Formula, Symmetry, Case, Theory, Remark, Result, measured
monoclinic Sn₃Cd₃Cu₂O₈, C2, "Cd_{Sn}× defect (site 1 of 2), 32-atom simulation cell, with respect to the elemental phases", DFT (PBE), doubtful: it includes the strain energy of another functional's geometry, E_form 1.4 eV, -
Li2PdO2, Immm, "N substituting for O, 10% N", r²SCAN+D3(BJ)-ATM, -, net magnetic moment of the simulation cell (spin only) 1 Bohr magnetons; largest single-site spin moment (m_max) 0.441 Bohr magnetons, -
tetragonal RuWO₄, P-42₁m, "N_{O} defect (next to 2 Ru and 1 W), sublattice concentration 1/16", DFT-LDA, -, density of states N(E) averaged over approximately EF ± 0.4 eV 0.281 states/eV per atom, -
trigonal Sn₂S₃Se, P3m1, "As_{S} defect (site 3 of 3), sublattice concentration 1/12", r²SCAN+D3(BJ), "doubtful: the moment doesn't fit the electron count, so bands are partly filled on this k-mesh", net magnetic moment of the simulation cell (spin only) 0.854 Bohr magnetons; largest single-site spin moment (m_max) 0.185 Bohr magnetons, -
monoclinic Sn₂SSe₃, Pm, "Seᵢ× defect, 24-atom simulation cell, with respect to the elemental phases", PBE+D3, doubtful: it includes the strain energy of another functional's geometry, E_form 1.4 eV, -
MgCd2Se3, P63mc, "(10-10) surface, 7.5 Å film", PET-OMat-S+D3(BJ) (machine-learned potential), -, surface energy γ 0.4 J/m^2, -
MgLu₂S₄ thiospinel, -, -, DFT (PBEsol), -, calculated density 5.212 g/cc; average nearest-neighbor distance 2.518 Å; lattice parameter a 10.86 Å; mean interatomic distance between magnesium and its 4 nearest neighbouring atoms 2.465 Å, a = 10.95 Å (spinel)
BiSbS3, -, sheet, DFT (PBE), -, calculated VBM–CBM gap 0.8 eV, -
MgZn5O6, P31m, "(10-10) surface, 4.9 Å film", PBEsol+D3, -, electron affinity 3.8 eV, -
trigonal SnTiS₃Se, P3m1, -, PBE+D3(BJ), -, lattice parameter a 3.555 Å; c-axis lattice parameter 11.66 Å, -
cubic AlAu₂Mn, Fm-3m, "(110) facet, 9.0 Å thick layer", LDA (VWN), -, net spin moment 1.0 μB/atom, -
trigonal MnSiSb₂, P3m1, "(11-20) facet, 4.0 Å thick layer", DFT-LDA, -, ionization energy 4.8 eV, -
hexagonal MgLi₅, P-62m, -, DFT (PBE), -, density of states N(E) averaged over approximately EF ± 0.2 eV 0.467 states/eV per atom, -
HfReS2Te2, Imm2, "(110) surface, 10.5 Å film", DFT (PBE), -, electron affinity 4.4 eV, -
cubic Ga₂RhRu, Fm-3m, "(110) facet, 8.5 Å thick layer", DFT (PBE), -, work function φ 4.5 eV, -
orthorhombic Ru₃WO₈, Pmmm, "V_{O}× defect (site 4 of 4), simulation box of 24 atoms", r2SCAN meta-GGA, "doubtful: the cells may differ in a second way, such as a distortion that only some of them made, so their differences needn't come from the stated change", density of states N(E) averaged over approximately EF ± 0.4 eV 0.699 states/eV per atom, -
tetragonal Pd₂BaPAs, P4mm, "Sr_{Ba} defect, 25% Sr-doped", SCAN, doubtful, density of states N(E) averaged over approximately EF ± 0.4 eV 0.345 states/eV per atom, -
rhombohedral Al₅Ag₂, R-3m, "Agᵢ× defect, 28-atom host supercell, Al-rich regime", DFT (PBEsol), -, E_form 3.0 eV, -
monoclinic PbMg, C2/m, "(001) facet, 16.1 Å thick layer", DFT (PBE), -, average nearest-neighbor distance 3.191 Å; extent of the slab's atomic coordinates along the surface normal 14.10 Å; minimum interatomic distance 3.173 Å, -
rhombohedral GaScMgO₄, R3m, "V_{Sc}× defect, simulation box of 28 atoms", DFT-LDA, -, net magnetic moment of the simulation cell (spin only) 3 Bohr magnetons; largest single-site spin moment (m_max) 0.600 Bohr magnetons, -
orthorhombic titanium monosilicide (TiSi), Cmmm, -, DFT-LDA, -, density of states N(E) averaged over approximately EF ± 0.4 eV 0.591 states/eV per atom, -
rhombohedral BiTlSeTe, R3m, "(11-20) facet, 6.6 Å thick layer", HSE06@PBE, -, electron affinity 4.0 eV, -
monoclinic titanium orthosilicate (TiSiO₄), C2, "N_{O} defect (site 5 of 5), 4.17% N-doped", DFT (PBEsol), -, net magnetic moment of the simulation cell (spin only) 1 Bohr magnetons; largest single-site spin moment (m_max) 0.494 Bohr magnetons, -
orthorhombic MoWCSi, Pmm2, with +0.5% equibiaxial strain parallel to (100) in the ordered crystal's frame, DFT (PBE), -, density of states N(E) averaged over approximately EF ± 0.4 eV 0.488 states/eV per atom, -